DFT results

compound & space group & method & energy of formation [eV per atom] \\
\hline
Zr6PdSi2 & P-62m & PET-MAD-S 1.6 (machine-learned potential) & -0.61 \\